{"formula": "clean Si(001)-(2×1) under −1.5% biaxial strain", "case": "neutral Ge atom on Si's site, 2.29 nm² simulation cell", "xc": "r²SCAN+rVV10", "mean length of the Ge atom's bonds to the host (in the top atomic layer) [Å]": 2.45, "mean length of the Ge atom's bonds to the host (in the second atomic layer) [Å]": 2.40, "mean length of the Ge atom's bonds to the host (in the third atomic layer (between the dimer rows)) [Å]": 2.40, "mean length of the Ge atom's bonds to the host (in the third atomic layer (under a dimer row)) [Å]": 2.40, "mean length of the Ge atom's bonds to the host (in the fourth atomic layer (between the dimer rows)) [Å]": 2.40, "mean length of the Ge atom's bonds to the host (in the fourth atomic layer (under a dimer row)) [Å]": 2.36}